DFT results

With HSE06 hybrid DFT, we obtain for the point defect Ga(i) in monoclinic InGaZnO4 (space group P2/m) (with its cations ordered, net spin 1 μB at charge +2 and 0 μB at charge +1, in a metastable form at charge +1) (remark: one charge is never the lowest (negative U); the same atoms are lower as another defect; such values missed their lab check) a structural relaxation energy of the q = +2 state from the atomic positions of the q = +1 state of 0.87 eV, a HR factor, q = +2, starting at the q = +1 geometry of 19, a ħΩ (charge +2, +2/+1 configuration coordinate) of 39 meV, a ħΩ (charge +1, +2/+1 configuration coordinate) of 37 meV and an emission FWHM at 0 K for hole capture in charge state +1 of 0.52 eV.
Calculations on the aqueous half-reaction [CuI(H2O)4]⁺ + e⁻ ⇌ [CuI(H2O)3] + H2O with PBE0-D3(BJ)/SMD//B3LYP-D4 with 12 explicit outer waters (remark: the method's mean absolute error on like measurements is 0.19 V) yield a standard half-cell reduction potential versus SHE of 0.54 V.
Calculations on the point defect Fe(i) in 3C-SiC with HSE06 hybrid DFT (remark: a lower state may be missing; a further charge may be stable; this method missed its lab check) yield a maximum stable charge state, q_max of 2 e and a minimum stable charge q_min of 0.00 e.
With binary-encounter-Bethe (BEB) theory on Hartree-Fock orbitals with an ωB97M-V threshold, we obtain for gaseous THF (name: tetrahydrofuran) a total electron ionization (EI) cross-section maximum of 11.4 Å².
With RPBE on PBEsol geometries, we obtain for Al solute substituting for Cu at the edge dislocation with Burgers vector 1/2⟨110⟩ in cubic Cu (space group Fm-3m) (Burgers vector 1/2⟨110⟩, line along ⟨112⟩, glide plane (111), one defect per 8.7 Å of line) (remark: the same calculation in r2SCAN missed its lab check) a segregation energy to the dislocation, sign chosen so that positive means attraction of 0.09 eV.
With ωB97M(2) with measured sublimation enthalpies and rev-vdW-DF2's formation energy of the solid, we obtain for the reaction Ti(N(CH3)2)3Cp(g) + 2 [Al(N(CH3)2)3]2(g) → Al3Ti(s) + AlCp(g) + 15 CH3NCH2(g) + 15/2 H2(g) (remark: the same calculation in ωB97M-V missed its lab check) a ΔH_rxn(298 K) of 25.36 eV.
Calculations on the Nb_Ta defect at the (11-20) 180° domain wall in R3c LiTaO3 (the Y wall, charge 0, defect at (0, 0, 0) of the non-polar parent's rhombohedral cell, one defect per 81 Å² of wall) with PBEsol on r²SCAN+rVV10 geometries (remark: not checked against measurements) yield a ΔE‡ of the domain-wall step through the defect, easier direction of 0.116 eV, a barrier to the wall stepping through the defect in the less favourable direction of 0.116 eV, an overall DW propagation barrier across the defect site (easier direction) of 0.139 eV, a highest overall energy barrier for domain-wall motion past the defect in the harder direction of 0.139 eV and a pristine-wall migration barrier for the same area of wall of 0.105 eV.
With rev-vdW-DF2, we obtain for pseudomorphic Cu on Pd(111) (remark: the same calculation in r2SCAN+rVV10 missed its lab check on wetting) an energy change per atom on transferring metal from its unstrained bulk to monolayer 1 (negative when it wets) of -0.06 eV, a per-atom energy of added monolayer 2 with the unstrained bulk metal as zero of 0.04 eV, a per-atom energy of added monolayer 3 with the unstrained bulk metal as zero of 0.11 eV, a change in surface energy on adding the first monolayer, relative to the bulk metal of -0.14 J/m², a first-layer binding energy per atom with respect to isolated gas-phase atoms (positive if bound) of 3.66 eV and a subsurface burial energy of the first monolayer, per atom (negative if burial is favored) of -0.19 eV.
With RPBE, we obtain for tetragonal LuPd2Si2 (space group I4/mmm) (remark: not checked against measurements) a spin-summed Fermi surface area of 27.0 Å⁻², an average Fermi velocity of 6.63 ×10⁵ m/s and a N(EF) of 0.451 states/(eV atom).
Calculations on Te-site Cl in free-standing GaTe single layer with r²SCAN+rVV10 (remark: a lower bound, as the guest's own compounds aren't counted; not checked against measurements) yield a ΔEf, neutral charge state, Ga-rich, Cl supplied by Cl2 gas of -0.48 eV and a ΔEf, neutral charge state, Te-rich, Cl supplied by Cl2 gas of 0.23 eV.
Calculations on the reaction BH3 → BH2* + H* (dissociative adsorption) on clean Mo(110) (1.12 nm² cell) with RPBE//r²SCAN+rVV10 (remark: r2SCAN+rVV10 missed its lab check on barriers) yield an energy barrier measured from the adsorbed state of 0.35 eV, a transition-state energy relative to the separated reactants of -2.08 eV and a reverse reaction barrier of 0.25 eV.
With detailed balance with unit sticking on rev-vdW-DF2, we obtain for Si2Cl6 adsorbed on the (010) surface of NiSi with mixed Ni/Si termination (lattice parameters b < a < c) (remark: this method missed its lab check on binding energies) a lg(k_des/s⁻¹) at T = 200 °C of 11.9, a lg(k_des/s⁻¹) at T = 300 °C of 12.7 and a lg(k_des/s⁻¹) at T = 400 °C of 13.2.
Calculations on cation–anion codoped Pca2₁ ZrO2 (Y on 6.25% of cation sites, F on 3.12% of anion sites) (stress-free, one quasi-random Zr30Y2O62F2 cell, lowest unconstrained path found for polarization reversal in 32 formula units) with r²SCAN+rVV10 yield a VTS per cation of 34.32 Å3 and a theoretical E_gap (at the transition state) of 4.62 eV.
With r²SCAN+rVV10, we obtain for MeCHO adsorbed on Si(100)-(2×1), with one H on each dimer atom (coverage 0.85 per nm², intact) (remark: at best metastable, as a reacted form is lower in r2SCAN+rVV10) a smallest interatomic distance between non-bonded adsorbate O and surface Si atoms of 3.12 Å, a largest Δd(C-C) on adsorption of -0.005 Å, a largest change in C–O bond distance upon adsorption of 0.005 Å and a largest change in C–H bond distance upon adsorption of -0.003 Å.
Calculations on orthorhombic Zr3N4 (space group Pnma) with r²SCAN+rVV10//rev-vdW-DF2 (remark: not checked against measurements) yield a ΔHf(298 K) from Zr(s) and N2(g, 1 bar), harmonic approximation of -1.883 eV/atom.
Calculations on gaseous Mo(O)HF2 with PBE0-D3(BJ) yield a Mo-O bond distance, center to ligand of 1.645 Å, a Mo-H bond distance, center to ligand of 1.669 Å, a Mo-F bond distance, center to ligand of 1.858 Å, an intrinsic atomic orbital partial charge on the central molybdenum of 1.60 e and a central-atom Mo charge from Bader charge analysis of 2.32 e.
With HSE06 hybrid DFT, we obtain for N(C)–V(C) in cubic C (space group Fd-3m) (charge -2, spin 1/2, about Cs symmetry, nucleus: C with 4 C at 1.51 to 1.56 Å, 1.51 Å from the atom with the most spin, mean of 2 alike) a ¹³C Fermi contact term a of -9.15 MHz, an anisotropic ¹³C HFC A_aniso (A∥ = A_iso + 2A_aniso) of 1.71 MHz, an integrated spin magnetization in the atom's Voronoi volume of 0.006 electrons, a s-orbital spin population in the atom's PAW sphere of -0.001 electrons and a site-projected net spin of p character (PAW sphere) of -0.006 electrons.
With r2SCAN meta-GGA, we obtain for the point defect C(N) in wurtzite AlN (net spin 0 μB at charge +3 and 1 μB at charge +2) (remark: one charge is never the lowest (negative U); the spin is unsure; one charge would lose its carrier to a band; this method missed its lab check) a triple donor level (3+/2+) above Ev of -0.20 eV and a triple donor level (3+/2+) below Ec of 5.11 eV.
With PBE0-D3(BJ)//ωB97X-D3(BJ), we obtain for the Al(CF3)⁻ + CF3 channel of dissociative attachment to Al(CF3)2 in the gas phase (remark: not checked against measurements) a reaction threshold energy from thermochemistry at 0 K of 0.87 eV.
Calculations on an O atom (neighbours Ga at 1.84 Å (which has 3 O), Zn at 2.03 Å (4 O), Zn at 2.11 Å (4 O), In at 2.32 Å (5 O); 2.86 Å from the defect) at an O vacancy (charge +1; the missing O was bonded to 2 In, 1 Ga and 1 Zn; nearest metals Ga at 2.1 Å, In at 2.2 Å, In at 2.5 Å, Zn at 2.5 Å and In at 3.5 Å) in a-In–Ga–Zn–O with cation ratio In:Ga:Zn = 5:1:3 with r2SCAN meta-GGA (remark: a learned potential made the glass; the structure isn't a minimum in HSE06; it may ionize in a larger cell; this form is never the stable one in HSE06) yield a s-orbital spin population in the atom's PAW sphere of 0.007 electrons and a spin-up minus spin-down p occupancy of the atom's PAW sphere of 0.050 electrons.
With DD-r²SCAN, we obtain for the point defect In(Hf) in m-HfO2 (in its lowest form at each charge) (remark: not checked against measurements) a relaxation volume ΔV_rel of the -1 charge state, Fermi energy at the valence band edge of 4.0 Å3, a defect relaxation volume in charge state -1 at EF = E_CBM of 2.8 Å3, a linear strain dependence of the formation energy under in-plane biaxial tension on (001), defect charge -1, Fermi level pinned at the valence band edge of -70 meV/% and a slope of defect formation energy vs. tensile strain, uniaxial stress along [100], charge -1, Fermi level at the valence band edge of -60 meV/%.
Calculations on an O atom (bonded to 1 In and 2 Ga; 2.76 Å from the defect) at interstitial H (charge -1; as H on metal; nearest metals Ga at 1.5 Å, In at 3.0 Å, In at 3.0 Å, Ga at 3.1 Å and Ga at 3.2 Å) in amorphous In-Ga oxide (In:Ga = 1:2) with r2SCAN meta-GGA (remark: not checked against measurements; a learned potential made the glass; usually not the lowest form at this charge; without the cell's charged background, about 0.2 eV higher per unit of positive charge; with the core hole its sign may differ) yield an initial-state chemical shift of the O 1s binding energy from its mean in the defect-free film of 0.49 eV and a ΔEB(O 1s, initial state) with respect to the same site in the defect-free cell of 0.07 eV.
With optB88-vdW//r²SCAN+rVV10, we obtain for the reaction Mo(cht)(CO)3 → Mo(cht)(CO)2* + CO (Mo(cht)(CO)3 = tricarbonyl(cycloheptatriene)molybdenum) at a full inhibitor layer of trimethoxy(propyl)silane (bound by Si(nPr)(OMe)3 + H* → SiC5H13O2* + CH4O; 2.8 per nm²), less one molecule per cell, on amorphous SiO2 with 4.1 OH per nm² (1.45 nm² cell) (remark: not checked against measurements; from a constrained structure, not a true saddle; one patch of a glass that a learned potential made; the slab has a lower form) a transition-state energy relative to the separated reactants of 0.27 eV, a reaction barrier from the adsorbed state of 1.50 eV and a transition-state destabilization by the inhibitor (positive if raised), inhibited minus uninhibited surface at their respective best sites of -0.15 eV.
Calculations on the reaction Hf-N + NH3 → Hf-NH2 + H-N of one molecule with one Hf-N bond in Hf2Si2O5N2 (amorphous) (at one 2.01 Å bond picked for a low transition state and for a low product, with the attacked Hf bonded to 4 O and 2 N, and the leaving N to 2 Si and 1 Hf at angles of 121° and 138° to the bond) with r²SCAN+rVV10 (remark: a learned potential made the glass) yield a theoretical zone-centre energy gap of the cell prior to the molecule's arrival of 3.14 eV and a theoretical band gap Eg of the simulation cell (Γ point, pre-reactive complex) of 3.26 eV.
With PBEsol (partly with r²SCAN force constants) + T-matrix and Boltzmann transport, we obtain for the point defect Hf(Ga) in corundum-type Ga2O3 (charge +1, no free-carrier scattering, 1e20 defects/cm³, averaged over directions) (remark: the same calculation in r2SCAN missed its lab check on dopants that give free carriers) a lattice thermal conductivity at 300 K with defect scattering from the mass difference only of 13.3 W/(m K).
Calculations on the polar AbA BcB configuration of parallel bilayer MoSe2 (under a vertical pressure of 4 GPa, sites lettered from the bottom, anions in capitals) with r²SCAN+rVV10 (remark: not checked against measurements) yield an interlayer spacing d (between the facing atomic planes) of 2.894 Å, a Δφ (electrostatic potential in vacuum, above minus below) of -94.2 mV, an interlayer shear phonon frequency with the layers treated as rigid of 26.0 1/cm, an out-of-plane rigid-layer mode frequency of 46.3 1/cm, a valence band splitting at the K point (top two bands) of 106 meV and a ΔV (electrostatic potential averaged over atomic sites, top layer − bottom layer) of -89.8 mV.
With transition-state theory on CCSD(T)//PBE0-D3(BJ), we obtain for the gas-phase reaction Al(tBu)3 + NH3 → Al(tBu)2(NH2) + isobutane (remark: not checked against measurements; the barrier from the reactants' complex may be much higher) a log10 k_eff (s⁻¹) per molecule at 100 Pa co-reactant pressure and 200 °C of 0.8, a log10 k_eff (s⁻¹) per molecule at 100 Pa co-reactant pressure and 300 °C of 1.1 and a log10 k_eff (s⁻¹) per molecule at 100 Pa co-reactant pressure and 400 °C of 1.3.
Calculations on the gas-phase electron-impact dissociative ionization e + InF2 → InF⁺ + F + 2e with CCSD(T)//ωB97X-D3(BJ) (remark: not checked against measurements) yield a reaction threshold energy from thermochemistry at 0 K of 12.58 eV.
Calculations on the reaction Si-H + H2O → Si-OH + H2 of one molecule with one Si-H bond in hydrogenated amorphous silicon carbonitride (SiCN:H) with 21% H (modelled as Si46N32C26H28) (at one 1.49 Å bond picked for a low transition state, with the attacked Si bonded to 1 H, 1 N and 2 C, and the leaving H to 1 Si, before the molecule comes) with r²SCAN+rVV10 (remark: the glass is a bond-switching model) yield a net Bader charge of the silicon atom under attack of 2.63 e and a Bader charge on the leaving H atom of -0.67 e.
Calculations on an O vacancy near the interface of amorphous Al2O3 on amorphous SiO2 (0.6 Å into the amorphous Al2O3 from interface 1) with HSE06 hybrid DFT (remark: one site in one model; a lower structure may be missing; this method missed its lab check) yield a trap energy ET − EV for the +2/0 transition, with respect to the a-Al2O3 valence band of 2.65 eV.
Calculations on interstitial H in the Ru(0001) subsurface (1.7 H atoms/nm², most stable site 2.15 to 4.3 Å deep) with rev-vdW-DF2 yield a height of the hydrogen atom over the uppermost atoms of the pristine surface of -3.17 Å, a minimum H–Ru interatomic distance of 1.91 Å and a Bader charge of the hydrogen atom of -0.18 e.
With a collision-limit estimate on ωB97M(2)//PBE0-D3(BJ), we obtain for the gas-phase reaction B(CH2tBu)Cl2 → BCl2 + CH2tBu (remark: not checked against measurements) a log10(k∞,max/s⁻¹) at 200 °C of -27.8, a log10(k∞,max/s⁻¹) at 300 °C of -19.4 and a log10(k∞,max/s⁻¹) at 400 °C of -13.5.